Simulation summary

We ran DFT (LDA) on Se$_{2}$S (#1) (-2.4% isotropic strain within the (001) plane) and found that its m$_{h}$* (harmonic average over directions) is 1.045 mₑ. When Cs$_{2}$SiS$_{3}$ (#12) is calculated with SG4, the E$_{form}$ is -1.13 eV per atom. We ran BEEF-vdW on Mn$_{2}$Co$_{3}$Zn (#164) and found that its N(E) within ~0.4 eV of E$_{F}$ is 1.133 states/eV per atom, its near-E$_{F}$ spin polarization is 35.43 % and its maximum site-projected spin moment is 2.749 μB. We ran DFT-HSE06 on RuPt (#123) (shear strain of +2.25% between the [001] and [100] directions) and found that its N(E) within ~0.2 eV of E$_{F}$ is 0.897 states/eV per atom, its average v$_{F}$ is 7.379 10⁵ m/s, its ΔE vs. the undeformed cell is 5.052 meV/atom and its shear stress component is 4.942 GPa. When ScInTe2 (R-3m) is calculated with DFT-PBEsol, the volume per atom is 29.0 A^3/atom. We ran DFT-HSE06 on SrAg2SiS3Se (P1) and found that its theoretical E$_{g}$ (direct) is 2.176 eV and its m$_{h}$* (harmonic average over directions) is 0.402 mₑ. We ran DFT-HSE06 on CuGePS (#160) and found that its lowest zone-center optical phonon frequency (negative if imaginary) is 76.80 cm^-1. When La$_{4}$ZnCdAs$_{8}$ (#121) (uniaxially strained by +1.5% along [100]) is calculated with DFT-r2SCAN, the volume per atom is 24.9 A^3/atom.